Computed values

Q: What does DFT-PBEsol give for Sc2AlN3 (C2/m) (C2/m order with 44% unlike pairs)?
A: The lattice parameter along the a axis is 10.14 Å, the unit-cell edge length b is 3.073 Å, the length of lattice vector c is 8.723 Å, the density is 4.292 g/cm3, the average nearest-neighbor distance is 2.132 Å and the interaxial angle β in the conventional cell is 115.2 degrees.